Zr4GaGe7 [I-4m2] by r²SCAN => elastic constant (C11) 231 GPa, elastic constant (C12) 86.4 GPa, elastic constant (C13) 65.0 GPa, elastic constant (C33) 177 GPa, elastic constant (C44) 83.3 GPa, elastic constant (C66) 112 GPa
Sc2SiO4(CO3) [P-1] by r²SCAN => elastic constant (C24) -3.0 GPa, elastic constant (C25) 9.8 GPa, elastic constant (C26) 15.8 GPa, elastic constant (C34) -23.3 GPa, elastic constant (C35) 9.0 GPa, elastic constant (C36) 1.8 GPa
Rh₄RuY₅ [P4/mmm, No. 123] by r²SCAN => elastic constant (C11) 182 GPa, elastic constant (C12) 90.4 GPa, elastic constant (C13) 80.8 GPa, elastic constant (C33) 191 GPa, elastic constant (C44) 38.6 GPa, elastic constant (C66) 39.6 GPa
AlFeNb₆ [Pm3̄, No. 200] by r²SCAN => elastic constant (C11) 323 GPa, elastic constant (C12) 92.8 GPa, elastic constant (C44) 63.5 GPa
InAu₆Pt [Amm2, No. 38] by r²SCAN => elastic constant (C44) 35.7 GPa, elastic constant (C55) 22.6 GPa, elastic constant (C66) 15.4 GPa
PdMg₃Y₄ [P4/mmm, No. 123] by r²SCAN => elastic constant (C11) 84.5 GPa, elastic constant (C12) 38.7 GPa, elastic constant (C13) 41.2 GPa, elastic constant (C33) 58.1 GPa, elastic constant (C44) 29.2 GPa, elastic constant (C66) 39.6 GPa
HfZr2C2 [C2/c] by r²SCAN => elastic constant (C46) 9.1 GPa
Y2Ir2Si [C2/c] by r²SCAN => elastic constant (C44) 31.9 GPa, elastic constant (C55) 50.5 GPa, elastic constant (C66) 50.1 GPa, elastic constant (C15) -18.6 GPa, elastic constant (C25) 11.9 GPa, elastic constant (C35) -12.4 GPa